ZrPdTe4 (space group C2/m)
functional: LAK
remark: doubtful: it includes the strain energy of another functional's geometry
formation energy: -0.39 eV per atom

orthorhombic Al₂In₂N₃P (space group Pmm2), Pb replacing Al (next to 2 N), 1 out of 8
functional: PBEsol
mean density of states in a window of roughly ±0.4 eV centred on E_F: 0.155 states/eV per atom